Within r2SCAN ΔSCF on r2SCAN+rVV10 geometries, a surface Zn atom (bonded to 3 O, and to N of the adsorbate; 0.1 Å below the adsorbate-free surface's top heavy atom) beside the adsorbed product of the step SiH(NMe2)3 → SiH(NMe2)2* + NMe2* on bare wurtzite ZnO(10-10) (coverage 0.75 per nm²) (remark: its lab check passed, but had no case like this; the product may have lower forms) is found to have a ΔBE(Zn 2p3/2) vs. the substrate peak of 1.09 eV, a Zn 2p3/2 XPS shift due to initial-state effects, measured from the substrate's own peak of 1.11 eV and a relaxation contribution to the Zn 2p3/2 chemical shift with respect to the substrate peak of -0.02 eV.